Simulation summary

formula, symmetry, method, net magnetic moment μ [μ_B/atom]
Na11Pd2Au7, Cm, r²SCAN, 0.0